Simulation summary

r2SCAN gives wurtz-stannite Li2CdSnS4 (for T = 300 K) a median speed (heat carriers along the worst direction) of 1.4 km/s and a median lifetime (heat carriers along the worst direction) of 54 ps.
r2SCAN + SOC gives positive charge carriers (holes) in Sn3O4 (tritin tetroxide) (Pbam, no. 55) (remark: The undoped crystal's own electrons and holes change the coefficient by 10 μV/K or more up to 10¹⁸ per cm³ at 900 K, and the second set's often at heavier doping and lower temperature too. Those values hang on the gap, and on giving electrons and holes the same relaxation time. r2SCAN usually makes a gap too narrow. HSE06 gives these bands a gap of 1.77 eV) a highest power factor over relaxation time (300 K) of 8.0 ×10¹⁰ W/(m K² s), a highest power factor over relaxation time (600 K) of 19 ×10¹⁰ W/(m K² s) and a highest power factor over relaxation time (900 K) of 26 ×10¹⁰ W/(m K² s).
r2SCAN + SOC gives AgMgInSe3 (Cm, no. 8) (remark: The undoped crystal's own electrons and holes change the coefficient by 10 μV/K or more up to 10¹⁸ per cm³ at 600 K and up to 10¹⁹ at 900 K, and the second set's often at heavier doping and lower temperature too. Those values hang on the gap, and on giving electrons and holes the same relaxation time. r2SCAN usually makes a gap too narrow. HSE06 gives these bands a gap of 1.21 eV) a undoped conductivity over relaxation time (600 K) of 0.0075 ×10¹⁸ per Ω m s and a undoped conductivity over relaxation time (900 K) of 0.12 ×10¹⁸ per Ω m s.
r2SCAN gives aragonite-type barium carbonate a rms displacement along one axis at 0 K (Ba) of 0.038 Å, a rms displacement along one axis at 0 K (C) of 0.055 Å and a rms displacement along one axis at 0 K (O) of 0.067 Å.